Calculated properties

Within r2SCAN, AuTl<sub>2</sub> (space group No. 140) is found to have an imaginary part of the dielectric constant due to interband transitions at 0.5 eV of 76, an imaginary part of the dielectric constant due to interband transitions at 0.75 eV of 66, an imaginary part of the dielectric constant due to interband transitions at 1 eV of 58, an imaginary part of the dielectric constant due to interband transitions at 1.25 eV of 46, an imaginary part of the dielectric constant due to interband transitions at 1.5 eV of 27 and an imaginary part of the dielectric constant due to interband transitions at 2 eV of 22.
Within HSE06, NaCuMnSe<sub>2</sub> (space group No. 156) is found to have a computed min. direct gap of 1.77 eV.
RbLiTl<sub>2</sub>Se<sub>2</sub> (space group No. 26) was studied in r2SCAN+rVV10, where its computed min. direct gap equals 1.78 eV and its computed SOC-corrected band gap equals 1.66 eV.
SrCu<sub>2</sub>Sn<sub>2</sub> (space group No. 139) was studied in r2SCAN, where its reflectance (λ = 450 nm) equals 53 %, its reflectance (λ = 550 nm) equals 44 %, its reflectance (λ = 633 nm) equals 38 % and its reflectance (λ = 650 nm) equals 37 %.
Within r2SCAN, ScMn<sub>2</sub>Ge<sub>2</sub> (space group No. 139) is found to have a scandium 3d density of states at the Fermi energy per eV per scandium atom of 0.73, a manganese 3d density of states at the Fermi energy per eV per manganese atom of 0.97, a germanium 4s density of states at the Fermi energy per eV per germanium atom of 0.020 and a germanium 4p density of states at the Fermi energy per eV per germanium atom of 0.18.
Ca<sub>4</sub>GeP<sub>4</sub> (space group No. 137) was studied in r2SCAN, where its hole effective mass in the ab plane equals 0.76 m0 and its hole effective mass along c equals 2.8 m0.
CsFe2SnCl8 (space group C2/m) was studied in r2SCAN+U+rVV10, where its electric field gradient V<sub>zz</sub> at Sn equals -6.16 ×10²¹ V/m² and its EFG asymmetry parameter η at the Sn site equals 0.52.
CaLaAl (space group R-3m) was studied in r2SCAN, where its perceptual lightness L* equals 83, its redness (a*) equals -3, its CIE b* equals 3 and its C*<sub>ab</sub> equals 5.
Within r2SCAN, Ti2Au8Al (space group Immm) is found to have a Ti 3d orbital occupancy per atom of 2.9, a centre of gravity of the occupied Ti 3d states with respect to the Fermi energy of -2.33 eV, an Au 5d orbital occupancy per atom of 9.6, a centre of gravity of the occupied Au 5d states with respect to the Fermi energy of -5.17 eV, an Al 3p orbital occupancy per atom of 2.6 and a centre of gravity of the occupied Al 3p states with respect to the Fermi energy of -4.54 eV.
Ca2Au3Ga4Al (space group P-4m2) was studied in r2SCAN, where its Au 5d orbital occupancy per atom equals 9.6, its centre of gravity of the occupied Au 5d states with respect to the Fermi energy equals -5.27 eV, its Ga 4s orbital occupancy per atom equals 1.3, its centre of gravity of the occupied Ga 4s states with respect to the Fermi energy equals -6.52 eV, its Ga 4p orbital occupancy per atom equals 2.6 and its centre of gravity of the occupied Ga 4p states with respect to the Fermi energy equals -3.15 eV.
Within r2SCAN+rVV10, RbAtCl<sub>4</sub> (space group No. 140) is found to have an electric field gradient V<sub>zz</sub> at Cl of 21.1 ×10²¹ V/m², an EFG asymmetry parameter η at the Cl site of 0.05, an abs(C<sub>Q</sub>) for Cl of 41.6 MHz and a highest nuclear quadrupole resonance frequency of chlorine of 20.8 MHz.
Within r2SCAN, LaNiZnAl (space group R3m) is found to have a perceptual lightness L* of 77, a redness (a*) of 4, a CIE b* of 4 and a C*<sub>ab</sub> of 6.
TiRuRhAl (space group F-43m) was studied in r2SCAN, where its nearest-neighbour Ru–Al distance equals 2.62 Å and its nearest-neighbour Ti–Rh distance equals 2.62 Å.
Cs<sub>2</sub>ZnGeTe<sub>4</sub> (space group No. 121) was studied in r2SCAN+rVV10 shifted to the HSE06 gap, where its n<sub>⊥c</sub> (λ = 589 nm) equals 2.95 and its n<sub>c</sub>(589 nm) equals 3.22.
BaHg<sub>2</sub>F<sub>8</sub> (space group No. 5) was studied in r2SCAN, where its computed min. direct gap equals 1.02 eV and its computed SOC-corrected band gap equals 0.91 eV.
Within r2SCAN, Ba2SrAu6 (space group P6/mmm) is found to have an electronic DOS at the Fermi energy of 0.30 per eV per atom.
MnVP<sub>2</sub>O<sub>7</sub> (space group No. 5) was studied in r2SCAN+U, where its N<sub>V</sub> (300 K) equals 1.2e+21 per cm³, its energy separation to the next valence band of the same spin equals 0.00 eV and its absolute VBM↑–VBM↓ separation equals 1.81 eV.
Within r2SCAN, Mg<sub>2</sub>Pd<sub>5</sub>Sn (space group No. 55) is found to have an imaginary part of the dielectric constant due to interband transitions at 3 eV of 8.8 and an imaginary part of the dielectric constant due to interband transitions at 5 eV of 6.0.
Within r2SCAN shifted to the HSE06 gap, Sn5F12 (space group P21/c) is found to have a photon energy at which the direct absorption coefficient reaches 1 μm⁻¹ of 4.68 eV, a computed excess of the optical onset over the energy gap of 0.08 eV, a photon energy at which the direct absorption coefficient reaches 10 μm⁻¹ of 5.35 eV, an α<sub>dir</sub>(589 nm) of 0.00 per μm and an ideal solar cell efficiency η (thickness L = 0.5 μm, direct absorption) of 0.0 %.
RbHgTe (space group No. 44) was studied in r2SCAN+rVV10, where its absorptance averaged over the solar spectrum in the opaque limit equals 70 %, its luminous transmittance of a 10 nm thick film equals 55 %, its spectral width of the hyperbolic regime equals 0.00 eV and its avg. Im ε<sub>inter</sub> for λ from 800 to 2500 nm equals 6.1.
La<sub>3</sub>Sc<sub>2</sub>Se<sub>7</sub> (space group No. 12) was studied in r2SCAN+rVV10, where its single-crystal elastic constant C44 equals 33.9 GPa, its single-crystal elastic constant C55 equals 26.6 GPa, its single-crystal elastic constant C66 equals 47.5 GPa, its single-crystal elastic constant C15 equals 0.2 GPa, its single-crystal elastic constant C25 equals -0.6 GPa and its single-crystal elastic constant C35 equals 5.3 GPa.
Bi<sub>2</sub>AuO<sub>5</sub> (space group No. 130) was studied in r2SCAN, where its nearest-neighbour Au–O distance equals 1.98 Å and its nearest-neighbour Bi–O distance equals 2.31 Å.
Within r2SCAN, TmB2C2 (space group P4/mbm) is found to have an imaginary part of the dielectric constant due to interband transitions at 0.5 eV of 20, an imaginary part of the dielectric constant due to interband transitions at 0.75 eV of 16, an imaginary part of the dielectric constant due to interband transitions at 1 eV of 4.9, an imaginary part of the dielectric constant due to interband transitions at 1.25 eV of 2.4, an imaginary part of the dielectric constant due to interband transitions at 1.5 eV of 1.4 and an imaginary part of the dielectric constant due to interband transitions at 2 eV of 5.9.
Within r2SCAN, Y<sub>3</sub>Co<sub>4</sub>Ge<sub>4</sub> (space group No. 71) is found to have a magnetization M of 0.16 μB/atom.